LAK on r2SCAN geometries run on am-InGaZnO4, Zn atom (bonded to 4 O; 3.31 Å from the defect) at an O vacancy holding one H (charge -1; as H on metal; the missing O was bonded to 2 In, 1 Ga and 1 Zn; nearest metals In at 2.1 Å, Ga at 2.1 Å, Zn at 2.2 Å, In at 2.3 Å and Zn at 3.3 Å) (remark: such values missed their lab check; a learned potential made the glass; it may ionize in a larger cell; metals trap two of the electrons, and in HSE06 such forms are almost never as stable as charge +1; the sign means little, as η is near 1) finished: ⁶⁷Zn quadrupolar coupling constant C_Q = -17.5 MHz
DFT-r2SCAN run on tetragonal (P42/nmc) Hf0.25Zr0.75O2 with Gd on 12.5% of the cation sites and compensating vacancies on 3.12% of the O sites, stress-free, one quasi-random Zr21Hf7Gd4O62 cell (remark: not checked against measurements; the tetragonal cell is distorted, and is tetragonal only on average) finished: minimum pseudocubic lattice parameter = 5.146 angstrom, b_pc (a_pc ≤ b_pc ≤ c_pc) = 5.149 angstrom, pseudocubic long-axis length = 5.180 angstrom
transition-state theory on rev-vdW-DF2//r2SCAN+rVV10 run on amorphous Si3N4 with surface densities of 4.3 NH2 and 4.3 NH per nm², dicarbonyl(methylcyclopentadienyl)(nitrosyl)molybdenum adsorbed on a full inhibitor layer of acetic acid (bound by AcOH + NH2* → C2H3O2* + NH3; 4.3 per nm²), 1.16 nm² cell (remark: not checked against measurements; one patch of a glass that a learned potential made; the slab has a lower form; with estimated vibrations) finished: activation energy for molecular desorption from the Arrhenius equation at 250 °C = 0.64 eV, log10 of the molecular desorption rate constant in s⁻¹ at 150 °C = 10.3, log10 of the molecular desorption rate constant in s⁻¹ at 250 °C = 11.8, log10 of the molecular desorption rate constant in s⁻¹ at 350 °C = 12.7
CCSD(T)//ωB97X-D3(BJ) run on gaseous SiH3(NEtMe), name: (ethylmethylamino)silane (remark: not checked against measurements) finished: ionization energy without geometry relaxation = 8.49 eV, adiabatic ionization potential = 8.03 eV
ωB97M-V//ωB97X-D3(BJ) run on gas-phase dissociative ionization e⁻ + GeF4(PMe3) → GeF4⁺ + PMe3 + 2 e⁻ (remark: not checked against measurements) finished: thermodynamic energy threshold E_thr at 0 K = 15.53 eV
ωB97M-V/SMD//B3LYP-D4 run on the intermediate in the aqueous cleavage of the Si-N bond of Si(OH)3-NHBH2 (a cluster model of SiBN) by acid hydrolysis with H3O⁺, 3 further explicit waters, etchant at 1 mol/L, associative path; at this point: adduct finished: Wiberg index of the scissile Si–N bond to the leaving group = 0.38, IAO partial charge of the central Si = 1.88 e, net atomic charge of the leaving N from IAO population analysis = -0.83 e
ωB97M-V//ωB97X-D3(BJ) run on exit-channel complex of the gas-phase NbF5 + CH3 → NbF4 + CH3F abstraction, doublet (remark: not checked against measurements) finished: H(298 K) − ΣH(free reactants, 298 K) = -2.0 kJ/mol
PBEsol ΔSCF on HSE06 geometries run on monoclinic HfO2(001) on amorphous SiO2, O atom (bonded to 4 Hf at 2.09 to 2.44 Å; 2.7 Å from the defect's centre; 2.5 Å into the monoclinic HfO2 from the interface) at an O vacancy (charge -2; 1.8 Å into the monoclinic HfO2 from the interface) in a stack (remark: atoms' shifts narrowly missed their lab check; one small model of the interface) finished: defect-induced shift in the O 1s binding energy of the same atom = -0.26 eV, initial-state O 1s binding energy shift relative to the same atom in the defect-free structure = 0.05 eV, final-state (screening) contribution to the O 1s binding energy shift relative to the same atom in the defect-free structure = -0.31 eV
r2SCAN+rVV10 run on wurtzite-structure AlN with 33.3% of its cation sites occupied by Gd, (0001) film at 0% biaxial strain, one quasi-random Al32Gd16N48 cell, uniform polarization reversal through the layered hexagonal structure finished: P_sp (half the switching charge along c) = 108.4 μC cm⁻², mean anion–cation relative displacement = 1.157 angstrom, effective charge of an anion over its travel = -2.98 e
DFT-r2SCAN run on interstitial H near the interfaces of the HfO2/SiO2 stack on Si(001), 0.2 Å into the amorphous SiO2 from interface 1, the upper (001) face of Si against SiO2, bonded to 2 Si at charge +1, bonded to 1 Si at charge -1 (remark: one site in one model; its depth differs with its charge; the same calculation in HSE06 missed its lab check) finished: effective correlation energy U for defect charge q = 0 = -0.06 eV
r2SCAN-D4//ωB97X-D3(BJ) run on gas-phase ion-pair formation e⁻ + BCl(NMe2)2 → B(NMe2)2⁺ + Cl⁻ + e⁻ (remark: not checked against measurements) finished: thermodynamic energy threshold E_thr at 0 K = 6.60 eV
DFT-HSE06 run on quartz (SiO2) (P3221, #154), P atom occupying an O lattice site (P(O)), charge +1, spin 1, about C1 symmetry, nucleus: O with 2 Si at 1.59 to 1.62 Å, 3.09 Å from the atom with the most spin (remark: the ground state is unsure) finished: principal component of A(¹⁷O) with the smallest absolute value = -0.10 MHz, ¹⁷O HFC principal value A_ii (second largest in magnitude) = -0.79 MHz, oxygen-17 hyperfine interaction tensor eigenvalue farthest from zero = -9.03 MHz, A_iso^core(¹⁷O) = 2.44 MHz